Calculated properties

With r2SCAN+rVV10, we obtain for a single silver adatom on one pseudomorphic layer of Ag on W(110) (remark: the clean slab's structure differs between functionals; the added element's arrangement is assumed) a shortest interatomic distance to Ag at the top of the lowest hopping barrier of 2.65 Å, a transition-state height above the clean surface's topmost atom, for the lowest-barrier hop of 2.15 Å, a q_Bader at the saddle point of the easiest hop of 0.00 e and a Hirshfeld spin moment (absolute value) of the diffusing adatom at the top of the lowest hopping barrier of 0.00 Bohr magnetons.
With r2SCAN+rVV10, we obtain for one adsorbed F atom on an Ag(111) substrate a nearest Ag neighbor distance at the minimum-energy binding site of 2.30 Å, a vertical distance above the outermost atom of the clean surface, at the minimum-energy site of 1.50 Å, a q_Bader at the most stable adsorption site of -0.72 e, an adatom local spin magnetic moment, magnitude, by Hirshfeld analysis at the energetically most favorable site of 0.00 Bohr magnetons and a hcp−fcc hollow-site energy difference of 0.028 eV.